First-principles data

compound & symmetry & system & functional & remark & result \\
\hline
WAsS & R-3m & - & vdW-DF-cx & - & magnetic moment 0.0 Bohr magnetons per atom \\
tetragonal ordered MnNi$_2$In$_{0.5}$Ga$_{0.5}$ & P4/mmm & - & DFT-r2SCAN & - & crystallographic density D$_x$ 8.57 g/cc; cohesive energy per atom 4.09 eV per atom; D(E$_F$) 0.407 per eV per atom \\
rhombohedral lutetium indium selenide (LuInSe$_2$) & R-3m & - & r2SCAN+rVV10 & - & heat of formation -1.4 eV per atom \\
monoclinic Na$_2$NiGa$_6$Al$_{20}$O$_{41}$ & C2/m & temperature: 1600 & PET-OMat, by classical dynamics & - & mean α$_L$ (300–1600 K) from uMLIP molecular dynamics 10.8 ×10⁻⁶ K⁻¹ \\
trigonal BaGe$_4$O$_9$ & P321 & - & a fit to the RPA's screening (on r2SCAN's bands) & - & screening wavenumber 1.37 Å⁻¹ \\
GaGeH3CO3 & R-3 & (0001) surface & r2SCAN+rVV10 & - & ionisation potential from a semi-local functional 6.15 eV; electron affinity at the semilocal level 1.80 eV \\
hexagonal vanadium gold carbide (V$_4$Au$_2$C$_3$) & P-6m2 & (0001) slab & DFT-r2SCAN & on the second side of (0001), next to Au & dissociation barrier of adsorbed H$_2$O (r2SCAN) 2.02 eV; r2SCAN H$_2$O(g) dissociative chemisorption barrier 1.79 eV; adsorption energy ΔE$_{ads}$ of H$_2$O dissociated into neighboring fragments, calculated with r2SCAN 1.42 eV; TS energy for H$_2$O bond scission calculated with the r2SCAN meta-GGA 1.79 eV \\
Sr2CoTaO6 & Fm-3m & (110) surface, no spin & DFT-r2SCAN & - & surface energy 1.8 J/m^2 \\
orthorhombic LiAgAu$_2$Ti$_2$O$_6$ & Cmcm & - & DFT-r2SCAN & - & heat of formation -2.0 eV per atom \\
triclinic potassium lead oxide (K$_2$Pb$_3$O$_4$) & P1 & - & DFT-r2SCAN & - & crystallographic density D$_x$ 6.31 g/cc; formation energy with respect to competing phases 51 meV per atom; cohesive energy per atom 3.70 eV per atom \\
NaTaN2 & R-3m & (0001) surface & DFT-r2SCAN & - & surface energy 1.2 J/m^2 \\
orthorhombic titanium molybdenum nitride (Ti$_7$MoN$_8$) & Amm2 & - & DFT-r2SCAN & - & bulk modulus 303 GPa \\
tetragonal ordered Na$_{0.5}$Li$_{0.5}$YC & I4/mmm & - & DFT-r2SCAN & - & magnetic moment 0.0 Bohr magnetons per atom \\
triclinic chromium tantalum rhenium oxide (CrTa$_2$Re$_2$O$_{15}$) & P-1 & - & r2SCAN+rVV10 & - & bulk modulus 48 GPa \\
tetragonal zircon BiVO$_4$ & - & neutral missing vanadium atom ($\mathrm{Va_{V}}$) & DFT-r2SCAN & - & total magnetic moment change ΔM upon vacancy formation 1 Bohr magnetons \\
Zr2Si2AsS & P4/nmm & - & DFT-r2SCAN & - & magnetic moment 0.0 Bohr magnetons per atom \\